bare Cu(111), reaction Hf(NMe2)4 → C8H23HfN4* + H* (by C-H scission; Hf(NMe2)4 = tetrakis(dimethylamido)hafnium) at a full inhibitor layer of iodoethane (bound by EtI → C2H5* + I*; 2.7 per nm²), 1.48 nm² cell, gas at 10 Pa
functional: transition-state theory on r²SCAN+rVV10
remark: not checked against measurements; the inhibitors move aside, over an unknown barrier; with estimated vibrations
Arrhenius activation energy for reaction from the adsorbed state (250 °C): 0.86 eV
log10 of the pre-exponential factor for the reaction from the adsorbed state in s⁻¹ at 250 °C: 9.9
lg(k/s⁻¹) for the reaction starting from the adsorbed state, 250 °C: 1.6
log10 of the reaction probability at 250 °C: -11.4

amorphous SiO2 with 4.1 OH per nm², reaction C2H2N3* + H2O → triazole + OH* at a full inhibitor layer of 1,2,4-triazole (bound by triazole + OH* → C2H2N3* + H2O; 3.4 per nm²), 1.45 nm² cell, gas at 10 Pa
functional: transition-state theory on rev-vdW-DF2//r²SCAN+rVV10
remark: r2SCAN+rVV10 missed its lab check on layers' densities and losses; one patch of a glass that a learned potential made; the slab has a lower form
Arrhenius activation energy for reaction from the adsorbed state (250 °C): 0.19 eV
lg(k/s⁻¹) for the reaction starting from the adsorbed state, 250 °C: 11.3
log10(k_rev/s⁻¹) at 250 °C: 6.5
Arrhenius activation energy for product desorption into the gas phase at 250 °C: 0.47 eV
log10 k in s⁻¹ for the product desorption step at 250 °C: 12.2
log10 of the reaction probability at 250 °C: -0.8

hydroxylated m-ZrO2(-111) surface (4.5 bridging OH/nm²), reaction Ru(tmm)(CO)3 → Ru(tmm)(CO)2* + CO (Ru(tmm)(CO)3 = tricarbonyl(trimethylenemethane)ruthenium) at a full inhibitor layer of 3-hexyne (bound by hexyne + H* → C6H11*; 3.0 per nm²), 1.33 nm² cell, gas at 10 Pa
functional: transition-state theory on optB88-vdW//r²SCAN+rVV10
remark: not checked against measurements; from a constrained structure, not a true saddle; with estimated vibrations
Arrhenius activation energy for reaction from the adsorbed state (250 °C): 4.27 eV
lg(k/s⁻¹) for the reaction starting from the adsorbed state, 250 °C: -28.2
log10 of the reaction probability at 250 °C: -40.9

bare W(110), reaction HfCp(NMe2)3 → C11H22HfN3* + H* (by C-H scission; HfCp(NMe2)3 = (cyclopentadienyl)tris(dimethylamido)hafnium) at a full inhibitor layer of iodoethane (bound by EtI → C2H4* + I* + ½ H2; 2.7 per nm²), 1.48 nm² cell, gas at 10 Pa
functional: transition-state theory on r²SCAN+rVV10
remark: not checked against measurements; an unconfirmed saddle; the inhibitors move aside, over an unknown barrier; with estimated vibrations
Arrhenius activation energy for reaction from the adsorbed state (250 °C): 0.64 eV
log10 of the pre-exponential factor for the reaction from the adsorbed state in s⁻¹ at 250 °C: 8.2
lg(k/s⁻¹) for the reaction starting from the adsorbed state, 250 °C: 2.0
log10 of the reaction probability at 250 °C: -10.8

bare molybdenum(110), reaction Mo(CO)6 → Mo(CO)5* + CO* at a full inhibitor layer of 1,3-dimethylimidazol-2-ylidene (bound by IMe → C5H7N2* + ½ H2; 2.6 per nm²), 1.54 nm² cell, gas at 10 Pa
functional: transition-state theory on r²SCAN+rVV10
remark: not checked against measurements; an unconfirmed saddle; the inhibitors move aside, over an unknown barrier; with estimated vibrations
Arrhenius activation energy for reaction from the adsorbed state (250 °C): 1.41 eV
log10 of the pre-exponential factor for the reaction from the adsorbed state in s⁻¹ at 250 °C: 9.0
lg(k/s⁻¹) for the reaction starting from the adsorbed state, 250 °C: -4.7
log10(k_rev/s⁻¹) at 250 °C: -10.4
log10 of the reaction probability at 250 °C: -16.6

(0001) surface of β-Si3N4 with 6.0 OH and 6.0 NH groups per square nanometre, reaction O-H* + MoO2Br2 → O-MoO2Br* + HBr, 1.50 nm² cell, gas at 10 Pa
functional: transition-state theory on HSE06-D3(BJ)//r²SCAN+rVV10
remark: r2SCAN+rVV10 missed its lab check on sticking probabilities; the slab has a lower form
Arrhenius activation energy for reaction from the adsorbed state (250 °C): 0.86 eV
lg(k/s⁻¹) for the reaction starting from the adsorbed state, 250 °C: 5.4
log10(k_rev/s⁻¹) at 250 °C: 8.9
log10 of the reaction probability at 250 °C: -4.6

bare ruthenium(0001), reaction Hf(OtBu)4 → C16H35HfO4* + H* (by C-H scission; Hf(OtBu)4 = tetrakis(tert-butoxo)hafnium) at a full inhibitor layer of butanethiol (bound by BuSH → C4H9S* + ½ H2; 5.7 per nm²), less one molecule per cell,, 1.57 nm² cell, gas at 10 Pa
functional: transition-state theory on optB88-vdW//r²SCAN+rVV10
remark: not checked against measurements; with estimated vibrations
Arrhenius activation energy for reaction from the adsorbed state (250 °C): 1.94 eV
lg(k/s⁻¹) for the reaction starting from the adsorbed state, 250 °C: -7.3
log10(k_rev/s⁻¹) at 250 °C: 9.7
log10 of the reaction probability at 250 °C: -18.2

amorphous TiO2 with 4.1 OH per nm², reaction Ru(PhEt)(Et-chd) → Ru(PhEt)* + Et-chd (Ru(PhEt)(Et-chd) = (1-ethyl-1,4-cyclohexadiene)(ethylbenzene)ruthenium), 1.46 nm² cell, gas at 10 Pa
functional: transition-state theory on r²SCAN+rVV10
remark: this method missed its lab check on sticking probabilities; a higher saddle may lie on the way; a lower path may exist; an upper limit; crowded by its periodic images; its electronic state is in doubt; may be too low, as electrons probably enter the slab's coarsely sampled conduction band; one patch of a glass that a learned potential made
Arrhenius activation energy for reaction from the adsorbed state (250 °C): 1.25 eV
log10 of the pre-exponential factor for the reaction from the adsorbed state in s⁻¹ at 250 °C: 12.8
lg(k/s⁻¹) for the reaction starting from the adsorbed state, 250 °C: 0.8

Mo native oxide, modeled as a-MoO3 with 4.1 OH/nm², reaction [C2H3O2]* + Hf(NMe2)4 → NMe2* + [C2H3O2]Hf(NMe2)3* (Hf(NMe2)4 = tetrakis(dimethylamido)hafnium) at a full inhibitor layer of acetic acid (bound by AcOH + OH* → C2H3O2* + H2O; 4.1 per nm²), 1.46 nm² cell, gas at 10 Pa
functional: transition-state theory on optB88-vdW//r²SCAN+rVV10
remark: not checked against measurements; a lower path may exist; from a constrained structure, not a true saddle; includes a rearrangement of the surface; one patch of a glass that a learned potential made; the reference layer relaxed to a lower form; with estimated vibrations
Arrhenius activation energy for reaction from the adsorbed state (250 °C): 0.24 eV
lg(k/s⁻¹) for the reaction starting from the adsorbed state, 250 °C: 10.3

bare TiN(100) slab, reaction RuCp2 → C10H9Ru* + H* (by C-H scission, with the H going to the surface's N; RuCp2 = bis(cyclopentadienyl)ruthenium) at a full inhibitor layer of pyridine (bound by pyridine → C5H4N* + ½ H2; 4.5 per nm²), less one molecule per cell,, 1.78 nm² cell, gas at 10 Pa
functional: transition-state theory on r²SCAN+rVV10
remark: not checked against measurements; a higher saddle may lie on the way; an unconfirmed saddle; other bonds change too; the inhibitors move aside, over an unknown barrier; with estimated vibrations
Arrhenius activation energy for reaction from the adsorbed state (250 °C): 1.92 eV
log10 of the pre-exponential factor for the reaction from the adsorbed state in s⁻¹ at 250 °C: 12.8
lg(k/s⁻¹) for the reaction starting from the adsorbed state, 250 °C: -5.7
log10(k_rev/s⁻¹) at 250 °C: 10.6
base-10 logarithm of the per-site forward rate in s⁻¹ at 250 °C, assuming no reverse reaction: -13.1

model native oxide of Cu: Cu2O(100), bridging OH coverage 5.6 per nm², reaction O-H* + SiMe2(NMe2)2 → O-SiMe2(NMe2)* + HNMe2 (SiMe2(NMe2)2 = bis(dimethylamino)dimethylsilane), 1.43 nm² cell, gas at 10 Pa
functional: transition-state theory on rev-vdW-DF2//r²SCAN+rVV10
remark: this method missed its lab check on sticking probabilities
Arrhenius activation energy for reaction from the adsorbed state (250 °C): 0.88 eV
lg(k/s⁻¹) for the reaction starting from the adsorbed state, 250 °C: 3.7
log10(k_rev/s⁻¹) at 250 °C: -2.9
log10 of the reaction probability at 250 °C: -8.2

amorphous HfO2 with 6.7 OH/nm², reaction O-H* + HfCp(NMe2)3 → O-Hf(C5H5)(NMe2)2* + HNMe2 (HfCp(NMe2)3 = (cyclopentadienyl)tris(dimethylamido)hafnium) at a full inhibitor layer of benzenethiol (bound by PhSH + OH* → C6H5S* + H2O; 4.2 per nm²), less one molecule per cell,, 1.19 nm² cell, gas at 10 Pa
functional: transition-state theory on rev-vdW-DF2//r²SCAN+rVV10
remark: not checked against measurements; a surface atom is drawn up, over an unknown barrier; from a constrained structure, not a true saddle; one patch of a glass that a learned potential made; the true top may be higher; with estimated vibrations
Arrhenius activation energy for reaction from the adsorbed state (250 °C): 0.97 eV
lg(k/s⁻¹) for the reaction starting from the adsorbed state, 250 °C: -1.3
log10(k_rev/s⁻¹) at 250 °C: 7.8
log10 of the reaction probability at 250 °C: -14.1